First-principles data

According to LDA on r2SCAN+rVV10 geometries, a substrate-free Hf0.5Zr0.5O2 film 7 cation layers thick, cut parallel to the (112) plane of the tetragonal P42/nmc crystal (indexed on a 3.6 × 3.6 × 5.2 Å cell, Hf and Zr in alternate planes, bare) (remark: not checked against measurements) has an energy of the crystal that it was cut from relative to the bulk monoclinic (P21/c) phase of 84.7 meV per cation.
According to detailed balance with unit sticking on RPBE//rev-vdW-DF2, Al(N(CH3)2)3 adsorbed on Al-terminated θ-CuAl2(001) (remark: the same calculation in rev-vdW-DF2 missed its lab check on binding energies) has a log10 of the desorption rate constant in s⁻¹ (200 °C) of 8.6, a log10 of the desorption rate constant in s⁻¹ (300 °C) of 10.4 and a log10 of the desorption rate constant in s⁻¹ (400 °C) of 11.7.
At the transition-state theory on RPBE//r2SCAN+rVV10 level, the reaction O-TaCl4* + H2O → O-TaCl3(OH)* + HCl (co-reactant's ligand exchange; following O-H* + TaCl5 → O-TaCl4* + HCl; the grafted Ta is bonded to one O and one OH of the surface) on α-cristobalite SiO2(101) with 4.9 single silanols per nm² (1.63 nm² cell) (remark: r2SCAN+rVV10 missed its lab check on barriers; a lower path may exist; the products lie above the transition state) shows a log10 of the rate of crossing the barrier in s⁻¹ (from the gas at 1 Torr, per free site, 300 °C) of 4.4, a log10 of the rate of crossing the barrier in s⁻¹ (from the gas at 1 Torr, per free site, 400 °C) of 4.1, a log10 of the rate constant of crossing the barrier in s⁻¹ (from the adsorbed state, 100 °C) of 4.6, a log10 of the rate constant of crossing the barrier in s⁻¹ (from the adsorbed state, 200 °C) of 6.4, a log10 of the rate constant of crossing the barrier in s⁻¹ (from the adsorbed state, 300 °C) of 7.6 and a log10 of the rate constant of crossing the barrier in s⁻¹ (from the adsorbed state, 400 °C) of 8.4.
According to transition-state theory on rev-vdW-DF2//r2SCAN+rVV10, tetrakis(dimethylamido)hafnium adsorbed on a full inhibitor layer of butanethiol (bound by BuSH → C4H9S* + ½ H2; 5.6 per nm²), less one molecule per cell, on bare TiN(100) (1.78 nm² cell, gas at 10 Pa) (remark: not checked against measurements; its electronic state is in doubt; the reference layer relaxed to a lower form; with estimated vibrations) has a log10 of the equilibrium fractional coverage by the intact molecule, ignoring reactions (250 °C) of -10.9.
According to DD-RSH-CAM, a bismuth substitutional on arsenic in AlAs (remark: not converged with the cell's size) has a zero phonon line (electron capture at charge +1) of 2.04 eV, a relaxation energy (electron capture at charge +1) of 0.22 eV, a mean phonon energy (electron capture at charge +1) of 40 meV, a lower bound on the Huang Rhys factor (electron capture at charge +1) of 5.5, a classical barrier to nonradiative capture (electron capture at charge +1) of 3.83 eV and an emission peak if radiative (electron capture at charge +1) of 1.82 eV.
According to rev-vdW-DF2, CH2CHCH(ads) on CoSi2(111) with Si termination (remark: this method missed its lab check) has a formation energy (against CH4(g) and H2(g)) of 2.75 eV.
At the rev-vdW-DF2//r2SCAN+rVV10 level, the reaction Si(nPr)Cl3 → SiC3H7Cl* + Cl* + Cl* (in which further bonds part too; Si(nPr)Cl3 = trichloro(propyl)silane) on pristine Ru(0001) (1.01 nm² cell) (remark: r2SCAN+rVV10 missed its lab check on barriers) shows an activation barrier (from the adsorbed state) of 0.38 eV and a transition-state energy (relative to the separated reactants) of -0.45 eV.
According to harmonic transition-state theory on rev-vdW-DF2, the decomposition of adsorbed SiH2N(C(CH3)(NCH3))(CH3) to adsorbed Me-amd and SiH2 on Ni-terminated δ-phase Ni2Si(100) (lattice parameters b < a < c) (Me-amd: N,N'-dimethylacetamidinate) (remark: this method missed its lab check on barriers; no saddle was found on the path) has a log10 of the forward rate constant in s⁻¹ (200 °C) of 8.9, a log10 of the forward rate constant in s⁻¹ (300 °C) of 9.9, a log10 of the forward rate constant in s⁻¹ (400 °C) of 10.6 and a log10 of the backward rate constant in s⁻¹ (300 °C, per site at unit coverages) of 11.5.